WC (P-6m2, no. 187), bound Ar–vacancy pair, with the vacancy on the W site,, 6 C and 7 W around the argon atom / r2SCAN / closest Ar-C contact 2.33 Å / closest Ar-W contact 2.51 Å / Ar–vacancy distance (vacancy on the nearest ideal W site) 0.30 Å